## amorphous InGaZnO_x (In/Ga/Zn molar ratio 1/1/4), Zn atom (with a share of the trapped electrons; neighbours O at 2.03, 2.03 and 2.04 Å; nearest metal Zn at 2.67 Å; 1.66 Å from the defect) at an O vacancy with one H 3.4 Å away (charge -1; as H on metal; the missing O was bonded to 1 Ga and 2 Zn; the metals nearest to the vacant site are Zn at 1.6 Å, Zn at 1.7 Å, Zn at 2.1 Å, Zn at 2.2 Å and Zn at 3.3 Å)
r²SCAN results
remark: not checked against measurements; a learned potential made the glass; it may ionize in a larger cell; metals trap two of the electrons, and in HSE06 such forms are almost never as stable as charge +1; includes a lasting rearrangement of the glass; without the cell's charged background, about 0.2 eV higher per unit of positive charge; with the core hole its sign may differ
Zn 1s binding energy shift in the initial-state approximation, relative to the Zn mean in the pristine film: 0.66 eV
initial-state Zn 1s core-level binding energy shift relative to the same atom in the defect-free structure: 0.71 eV

## amorphous Ga-Zn oxide (Ga:Zn = 1:1), Zn atom (bonded to 5 O; to 4 O without the defect; 2.54 Å from the defect) at an O vacancy holding two H (charge +2; as one H on metal and a hydroxyl; the missing O was bonded to 2 Ga and 1 Zn; nearest metals Ga at 1.9 Å, Ga at 1.9 Å, Ga at 3.5 Å, Zn at 3.8 Å and Ga at 3.8 Å)
r²SCAN results
remark: not checked against measurements; a learned potential made the glass; includes a lasting rearrangement of the glass; without the cell's charged background, about 0.2 eV higher per unit of positive charge; with the core hole its sign may differ
Zn 1s binding energy shift in the initial-state approximation, relative to the Zn mean in the pristine film: 0.37 eV
initial-state Zn 1s core-level binding energy shift relative to the same atom in the defect-free structure: 0.41 eV

## amorphous InGaZnO_x (In/Ga/Zn molar ratio 1/1/2), Zn atom (bonded to 4 O; 3.51 Å from the defect) at an O vacancy (charge 0; the missing O was bonded to 1 Ga and 3 Zn; nearest metals Ga at 1.4 Å, Zn at 1.7 Å, Zn at 1.7 Å, Zn at 2.3 Å and Zn at 3.3 Å)
r²SCAN results
remark: not checked against measurements; a learned potential made the glass; with the core hole its sign may differ
Zn 1s binding energy shift in the initial-state approximation, relative to the Zn mean in the pristine film: -0.17 eV
initial-state Zn 1s core-level binding energy shift relative to the same atom in the defect-free structure: -0.05 eV

## a-GaZnO (Ga:Zn = 1:2), Zn atom (bonded to 4 O; 3.54 Å from the defect) at an O vacancy (charge 0; the missing O was bonded to 1 Ga and 3 Zn; nearest metals Zn at 1.7 Å, Zn at 1.8 Å, Zn at 1.9 Å, Ga at 3.0 Å and Zn at 3.2 Å)
r²SCAN results
remark: not checked against measurements; a learned potential made the glass; includes a lasting rearrangement of the glass; with the core hole its sign may differ
Zn 1s binding energy shift in the initial-state approximation, relative to the Zn mean in the pristine film: -0.13 eV
initial-state Zn 1s core-level binding energy shift relative to the same atom in the defect-free structure: -0.15 eV

## a-InZnO (In:Zn = 1:5), Zn atom (bonded to 4 O; 3.71 Å from the defect) at an O vacancy (charge +2; the missing O was bonded to 2 In and 2 Zn; nearest metals In at 2.2 Å, Zn at 2.2 Å, In at 2.4 Å, Zn at 2.5 Å and Zn at 3.2 Å)
r²SCAN results
remark: not checked against measurements; a learned potential made the glass; the structure isn't a minimum in HSE06; without the cell's charged background, about 0.2 eV higher per unit of positive charge; with the core hole its sign may differ
Zn 1s binding energy shift in the initial-state approximation, relative to the Zn mean in the pristine film: -0.20 eV
initial-state Zn 1s core-level binding energy shift relative to the same atom in the defect-free structure: 0.27 eV

## amorphous In-Zn oxide (In:Zn = 1:2), Zn atom (bonded to 4 O; 3.93 Å from the defect) at interstitial H (charge -1; as a hydroxyl; nearest metals Zn at 2.2 Å, Zn at 2.2 Å, Zn at 2.6 Å, In at 2.7 Å and In at 2.9 Å)
r²SCAN results
remark: not checked against measurements; a learned potential made the glass; it may ionize in a larger cell; metals trap two of the electrons, and in HSE06 such forms are almost never as stable as charge +1; without the cell's charged background, about 0.2 eV higher per unit of positive charge; with the core hole its sign may differ
Zn 1s binding energy shift in the initial-state approximation, relative to the Zn mean in the pristine film: -0.04 eV
initial-state Zn 1s core-level binding energy shift relative to the same atom in the defect-free structure: 0.13 eV

## amorphous In-Ga-Zn oxide (In:Ga:Zn = 1:2:1), Zn atom (bonded to 4 O; 3.19 Å from the defect) at interstitial H (charge -1; as H on metal; nearest metals Ga at 1.6 Å, Ga at 2.7 Å, Ga at 2.9 Å, Zn at 3.2 Å and Zn at 3.4 Å)
r²SCAN results
remark: not checked against measurements; a learned potential made the glass; usually not the lowest form at this charge; without the cell's charged background, about 0.2 eV higher per unit of positive charge; with the core hole its sign may differ
Zn 1s binding energy shift in the initial-state approximation, relative to the Zn mean in the pristine film: -0.05 eV
initial-state Zn 1s core-level binding energy shift relative to the same atom in the defect-free structure: 0.03 eV

## amorphous InGaZnO_x (In/Ga/Zn molar ratio 5/1/6), Zn atom (bonded to 5 O; 2.88 Å from the defect) at an O vacancy (charge +2; the missing O was bonded to 4 Zn; nearest metals Zn at 2.5 Å, Zn at 2.6 Å, Zn at 2.6 Å, Zn at 2.9 Å and Zn at 3.0 Å)
r²SCAN results
remark: not checked against measurements; a learned potential made the glass; without the cell's charged background, about 0.2 eV higher per unit of positive charge; with the core hole its sign may differ
Zn 1s binding energy shift in the initial-state approximation, relative to the Zn mean in the pristine film: 0.13 eV
initial-state Zn 1s core-level binding energy shift relative to the same atom in the defect-free structure: 0.05 eV

## amorphous InGaZnO_x (In/Ga/Zn molar ratio 5/1/3), Zn atom (neighbours O at 1.90, 1.97, 1.98 and 2.00 Å; nearest metal Zn at 2.68 Å), pristine, quenched model 6
r²SCAN results
remark: not checked against measurements; a learned potential made the glass
Zn 1s binding energy shift in the initial-state approximation, relative to the Zn mean in the pristine film: 0.03 eV

## a-InZnO (In:Zn = 2:1), Zn atom (bonded to 4 O; 2.31 Å from the defect) at an O vacancy holding two H (charge +2; as one H on metal and a hydroxyl; the missing O was bonded to 1 In and 2 Zn; nearest metals Zn at 1.7 Å, In at 2.1 Å, Zn at 2.5 Å, In at 3.4 Å and In at 3.5 Å)
r²SCAN results
remark: not checked against measurements; a learned potential made the glass; without the cell's charged background, about 0.2 eV higher per unit of positive charge; with the core hole its sign may differ
Zn 1s binding energy shift in the initial-state approximation, relative to the Zn mean in the pristine film: 0.46 eV
initial-state Zn 1s core-level binding energy shift relative to the same atom in the defect-free structure: 0.16 eV

## glassy InGaZnO₄, Zn atom (bonded to 4 O; 3.39 Å from the defect) at an O vacancy with one H 3.5 Å away (charge -1; as H on metal; the missing O was bonded to 3 In and 1 Zn; the metals nearest to the vacant site are Zn at 1.5 Å, Zn at 1.7 Å, Zn at 1.8 Å, Zn at 2.4 Å and Zn at 3.2 Å)
r²SCAN results
remark: not checked against measurements; a learned potential made the glass; metals trap two of the electrons, and in HSE06 such forms are almost never as stable as charge +1; includes a lasting rearrangement of the glass; without the cell's charged background, about 0.2 eV higher per unit of positive charge; with the core hole its sign may differ
Zn 1s binding energy shift in the initial-state approximation, relative to the Zn mean in the pristine film: -0.02 eV
initial-state Zn 1s core-level binding energy shift relative to the same atom in the defect-free structure: 0.03 eV

## amorphous InGaZnO_x (In/Ga/Zn molar ratio 2/1/3), Zn atom (bonded to 4 O; 3.77 Å from the defect) at interstitial H (charge -1; as H on metal; nearest metals Zn at 1.7 Å, Zn at 1.8 Å, Zn at 1.9 Å, Ga at 3.5 Å and In at 3.5 Å)
r²SCAN results
remark: not checked against measurements; a learned potential made the glass; usually not the lowest form at this charge; includes a lasting rearrangement of the glass; without the cell's charged background, about 0.2 eV higher per unit of positive charge; with the core hole its sign may differ
Zn 1s binding energy shift in the initial-state approximation, relative to the Zn mean in the pristine film: 0.37 eV
initial-state Zn 1s core-level binding energy shift relative to the same atom in the defect-free structure: 0.06 eV

## a-GaZnO (Ga:Zn = 1:5), Zn atom (bonded to 3 O; to 4 O without the defect; 2.50 Å from the defect) at interstitial H (charge -1; as a hydroxyl; nearest metals Zn at 2.2 Å, Zn at 2.3 Å, Zn at 2.3 Å, Zn at 2.4 Å and Zn at 2.5 Å)
r²SCAN results
remark: not checked against measurements; a learned potential made the glass; it may ionize in a larger cell; metals trap two of the electrons, and in HSE06 such forms are almost never as stable as charge +1; without the cell's charged background, about 0.2 eV higher per unit of positive charge; with the core hole its sign may differ
Zn 1s binding energy shift in the initial-state approximation, relative to the Zn mean in the pristine film: 0.11 eV
initial-state Zn 1s core-level binding energy shift relative to the same atom in the defect-free structure: -0.09 eV

## amorphous In-Ga-Zn oxide (In:Ga:Zn = 1:3:6), Zn atom (bonded to 4 O; 3.61 Å from the defect) at an O vacancy (charge 0; the missing O was bonded to 1 Ga and 2 Zn; nearest metals Zn at 1.3 Å, Ga at 1.6 Å, Ga at 2.8 Å, Zn at 2.9 Å and Zn at 3.4 Å)
r²SCAN results
remark: not checked against measurements; a learned potential made the glass; with the core hole its sign may differ
Zn 1s binding energy shift in the initial-state approximation, relative to the Zn mean in the pristine film: 0.43 eV
initial-state Zn 1s core-level binding energy shift relative to the same atom in the defect-free structure: 0.08 eV

## amorphous In-Ga-Zn oxide (In:Ga:Zn = 2:1:2), Zn atom (neighbours O at 2.03, 2.04, 2.21 and 2.40 Å; H at 1.58 Å; nearest metal Zn at 2.68 Å; 1.58 Å from the defect) at two interstitial H from a split H2 (charge 0; as one H on metal and a hydroxyl; the metals nearest to either H are Zn at 1.6 Å, In at 2.7 Å, In at 2.8 Å, Zn at 2.8 Å and In at 3.1 Å)
r²SCAN results
remark: not checked against measurements; a learned potential made the glass; with the core hole its sign may differ
Zn 1s binding energy shift in the initial-state approximation, relative to the Zn mean in the pristine film: 0.50 eV
initial-state Zn 1s core-level binding energy shift relative to the same atom in the defect-free structure: -0.02 eV

## amorphous In-Zn oxide (In:Zn = 1:1), Zn atom (bonded to 4 O; 3.90 Å from the defect) at an O vacancy holding two H (charge 0; as two H on metals; the missing O was bonded to 3 In; nearest metals In at 1.9 Å, In at 2.3 Å, In at 2.4 Å, Zn at 3.2 Å and Zn at 3.3 Å)
r²SCAN results
remark: not checked against measurements; a learned potential made the glass; includes a lasting rearrangement of the glass; with the core hole its sign may differ
Zn 1s binding energy shift in the initial-state approximation, relative to the Zn mean in the pristine film: 0.09 eV
initial-state Zn 1s core-level binding energy shift relative to the same atom in the defect-free structure: -0.35 eV

## amorphous In-Ga-Zn oxide (In:Ga:Zn = 2:1:1), Zn atom (bonded to 4 O; 3.37 Å from the defect) at an O vacancy with one H 2.2 Å away (charge -1; as H on metal; the missing O was bonded to 1 In and 2 Ga; the metals nearest to the vacant site are Ga at 1.0 Å, Ga at 1.8 Å, In at 2.7 Å, In at 3.0 Å and Zn at 3.4 Å)
r²SCAN results
remark: not checked against measurements; a learned potential made the glass; metals trap two of the electrons, and in HSE06 such forms are almost never as stable as charge +1; without the cell's charged background, about 0.2 eV higher per unit of positive charge; with the core hole its sign may differ
Zn 1s binding energy shift in the initial-state approximation, relative to the Zn mean in the pristine film: -0.14 eV
initial-state Zn 1s core-level binding energy shift relative to the same atom in the defect-free structure: -0.44 eV

## a-GaZnO (Ga:Zn = 5:1), Zn atom (bonded to 5 O; 3.65 Å from the defect) at interstitial H (charge +1; as a hydroxyl; nearest metals Ga at 2.4 Å, Ga at 2.5 Å, Ga at 2.9 Å, Ga at 3.0 Å and Ga at 3.0 Å)
r²SCAN results
remark: not checked against measurements; a learned potential made the glass; without the cell's charged background, about 0.2 eV higher per unit of positive charge; with the core hole its sign may differ
Zn 1s binding energy shift in the initial-state approximation, relative to the Zn mean in the pristine film: -0.10 eV
initial-state Zn 1s core-level binding energy shift relative to the same atom in the defect-free structure: 0.16 eV

## amorphous InGaZnO_x (In/Ga/Zn molar ratio 3/1/1), Zn atom (neighbours O at 1.89, 1.96 and 2.05 Å; H at 1.61 Å; nearest metal In at 2.93 Å; 1.61 Å from the defect) at interstitial H (charge -1; as H on metal; nearest metals Zn at 1.6 Å, In at 1.9 Å, In at 3.0 Å, In at 3.4 Å and In at 3.5 Å)
r²SCAN results
remark: not checked against measurements; a learned potential made the glass; usually not the lowest form at this charge; without the cell's charged background, about 0.2 eV higher per unit of positive charge; with the core hole its sign may differ
Zn 1s binding energy shift in the initial-state approximation, relative to the Zn mean in the pristine film: 0.45 eV
initial-state Zn 1s core-level binding energy shift relative to the same atom in the defect-free structure: 0.32 eV

## a-InZnO (In:Zn = 1:3), Zn atom (bonded to 4 O; 3.40 Å from the defect) at interstitial H (charge -1; as a hydroxyl; nearest metals In at 2.6 Å, Zn at 2.7 Å, In at 2.7 Å, Zn at 2.9 Å and Zn at 2.9 Å)
r²SCAN results
remark: not checked against measurements; a learned potential made the glass; it may ionize in a larger cell; metals trap two of the electrons, and in HSE06 such forms are almost never as stable as charge +1; includes a lasting rearrangement of the glass; without the cell's charged background, about 0.2 eV higher per unit of positive charge; with the core hole its sign may differ
Zn 1s binding energy shift in the initial-state approximation, relative to the Zn mean in the pristine film: -0.34 eV
initial-state Zn 1s core-level binding energy shift relative to the same atom in the defect-free structure: -0.01 eV

## a-InZnO (In:Zn = 5:1), Zn atom (bonded to 4 O; 3.11 Å from the defect) at interstitial H (charge -1; as H on metal; nearest metals In at 1.9 Å, In at 2.0 Å, In at 2.9 Å, Zn at 3.1 Å and Zn at 3.4 Å)
r²SCAN results
remark: not checked against measurements; a learned potential made the glass; usually not the lowest form at this charge; without the cell's charged background, about 0.2 eV higher per unit of positive charge; with the core hole its sign may differ
Zn 1s binding energy shift in the initial-state approximation, relative to the Zn mean in the pristine film: 0.16 eV
initial-state Zn 1s core-level binding energy shift relative to the same atom in the defect-free structure: -0.01 eV

## amorphous InGaZnO_x (In/Ga/Zn molar ratio 4/2/3), Zn atom (bonded to 4 O; 3.86 Å from the defect) at interstitial H (charge +1; as a hydroxyl; nearest metals In at 2.6 Å, In at 2.7 Å, In at 2.8 Å, In at 2.9 Å and Ga at 3.1 Å)
r²SCAN results
remark: not checked against measurements; a learned potential made the glass; without the cell's charged background, about 0.2 eV higher per unit of positive charge; with the core hole its sign may differ
Zn 1s binding energy shift in the initial-state approximation, relative to the Zn mean in the pristine film: -0.17 eV
initial-state Zn 1s core-level binding energy shift relative to the same atom in the defect-free structure: 0.07 eV

## amorphous InGaZnO_x (In/Ga/Zn molar ratio 1/3/2), Zn atom (bonded to 4 O; 2.63 Å from the defect) at an O vacancy holding two H (charge 0; as two H on metals; the missing O was bonded to 1 Ga and 3 Zn; nearest metals Zn at 1.7 Å, Zn at 2.0 Å, Ga at 2.3 Å, Zn at 2.9 Å and Ga at 3.2 Å)
r²SCAN results
remark: not checked against measurements; a learned potential made the glass; with the core hole its sign may differ
Zn 1s binding energy shift in the initial-state approximation, relative to the Zn mean in the pristine film: 0.32 eV
initial-state Zn 1s core-level binding energy shift relative to the same atom in the defect-free structure: 0.40 eV

## amorphous InGaZnO_x (In/Ga/Zn molar ratio 1/4/1), Zn atom (bonded to 4 O; 3.58 Å from the defect) at interstitial H (charge -1; as H on metal; nearest metals Ga at 1.6 Å, Zn at 1.8 Å, Ga at 2.8 Å, Ga at 2.9 Å and In at 3.1 Å)
r²SCAN results
remark: not checked against measurements; a learned potential made the glass; usually not the lowest form at this charge; includes a lasting rearrangement of the glass; without the cell's charged background, about 0.2 eV higher per unit of positive charge; with the core hole its sign may differ
Zn 1s binding energy shift in the initial-state approximation, relative to the Zn mean in the pristine film: 0.01 eV
initial-state Zn 1s core-level binding energy shift relative to the same atom in the defect-free structure: -0.21 eV